DFT results

We ran HSE06 hybrid DFT on VCoNi2 (P4/mmm) and found that its calculated band gap is 0.00 eV.

We ran r²SCAN+D4 on ZnLiRbO2(100) (No. 12) (14.3 Å film) and found that its electron affinity is 0.78 eV.

When InAgRbCl6 (No. 5) is calculated with DFT (PBEsol) (remark: without LO-TO splitting), the highest zone-center phonon is 282 cm⁻¹.

When AlInBaTe4 (No. 125) is calculated with SevenNet-l3i5 (machine-learned potential), the lowest optical phonon at the zone centre (negative if imaginary) is 24.34 cm⁻¹.

We ran r2SCAN meta-GGA on AlPt2Mn (No. 123) (remark: not the ground state) and found that its magnetic moment is 1.13 μB per atom.

When Al4RuMo(010) (No. 65) (4.2 Å film) is calculated with r2SCAN meta-GGA, the density of states within about 0.2 eV of the Fermi level is 0.162 states/eV per atom.

We ran r²SCAN+D4 on Zn2CdTe3(010) (No. 44) (13.2 Å film) and found that its ionization energy is 5.44 eV.

When Zn2Rh2Mg(100) (No. 127) (13.8 Å film) is calculated with DFT (PBEsol), the work function is 4.38 eV.

We ran r²SCAN+SOC on ZnPd2Mg6 (No. 164) and found that its density of states within about 0.2 eV of the Fermi level is 0.258 states/eV per atom.

When the (10-10) surface plane of RbNiBr3 (rubidium nickel tribromide) (No. 194) (12.5 Å film) is calculated with WC (remark: not the ground state), the electron affinity is 3.85 eV.

We ran r²SCAN+D3(BJ) on the neutral point defect F_i in In2Sc3YN6 (No. 156) (48-atom cell) and found that its calculated gap between filled and empty levels is 0.000 eV.

When Cu3Sc3Se4S2 (No. 8) is calculated with HSE06 hybrid DFT, the formation energy is -1.39 eV per atom.

When AlGa2Ru3(010) (No. 65) (19.0 Å film) is calculated with r2SCAN meta-GGA, the surface energy is 1.91 J/m².

We ran r2SCAN meta-GGA on AlGaSc2N4 (No. 6) and found that its lattice constant a is 4.569 Å, its lattice constant b is 3.281 Å and its lattice constant c is 6.707 Å.

When RhLiRb2Br6(11-20) (No. 164) (14.5 Å film) is calculated with r2SCAN meta-GGA, the calculated band gap is 1.52 eV.

We ran GW (G0W0 from r²SCAN) on Pb substituting for Ga in Sr2ScGaO5 (Cm) (1 in 4) and found that its calculated widest gap near the Fermi level is 2.067 eV and its calculated gap between filled and empty levels is 1.788 eV.

When the point defect In_Ti in GaTi2C MAX phase (1 in 16) is calculated with DFT-LDA (remark: doubtful: it includes the strain energy of another functional's geometry), the substitution energy is 3.55 eV.

When HfZr2CN2 (I4/mmm) is calculated with rMGGAC, the density of states within about 0.4 eV of the Fermi level is 0.242 states/eV per atom.

When the (10-10) surface of HfN (P63/mmc) (5.4 Å film) is calculated with DFT (PBEsol), the surface energy is 2.29 J/m².

When a neutral O vacancy in MgCu6O8 (Fm-3m) (30-atom cell, from the pure elements) is calculated with r2SCAN meta-GGA, the formation energy is 2.15 eV.

We ran r2SCAN meta-GGA on the neutral point defect V_C (site 2 of 3) in NbZr4C5 (No. 166) (30-atom cell) and found that its mean outward shift of the defect site's first shell of neighbours is 0.108 Å and its largest shift of a host atom is 0.108 Å.

When the point defect S_Se (3-fold site) in Cd2BaCs2Se4 (No. 12) (1 in 12) is calculated with HSE06 hybrid DFT, the calculated widest gap near the Fermi level is 2.388 eV and the calculated gap between filled and empty levels is 2.388 eV.

When Al5B2N7 (No. 160) is calculated with HSE06 hybrid DFT, the calculated widest gap near the Fermi level is 3.828 eV and the calculated gap between filled and empty levels is 3.828 eV.

We ran PET-OMAD-S (machine-learned potential) on the neutral point defect V_Pd in PdPtSi2 (No. 11) (32-atom cell, from the pure elements) and found that its formation energy is 1.90 eV.

When the neutral point defect V_Ga (site 2 of 2) in Ga3In2N5 (No. 44) (30-atom cell, from the pure elements) is calculated with DFT (PBEsol), the formation energy is 7.70 eV.

We ran r²SCAN+D3(BJ) on a 2D sheet of W5S7Se3 (No. 8) (1 layer) and found that its electron effective mass is 0.31 electron masses.

When the neutral point defect O_i in CdUO4 (No. 65) (24-atom cell, from the pure elements) is calculated with MACE-MPA-0 (machine-learned potential), the formation energy is 1.05 eV.

When the (110) surface of Y4Ag3Zn (P4/mmm) (5.0 Å film) is calculated with HISS (remark: doubtful: it includes the strain energy of another functional's geometry), the surface energy is 1.12 J/m².

When NiSbTe(001) (No. 198) (6.3 Å film) is calculated with DFT (PBEsol), the surface energy is 0.62 J/m².

We ran optB86b-vdW on Sn3Co2(0001) (No. 194) (18.9 Å film) and found that its work function is 4.33 eV.

When Ga3CoZr2(10-10) (No. 194) (13.5 Å film) is calculated with vdW-DF-cx (remark: doubtful: it includes the strain energy of another functional's geometry), the surface energy is 1.86 J/m².

When a sheet of YClBr2 (C2/m) (1 layer) is calculated with DFT-LDA, the ionization energy is 7.89 eV.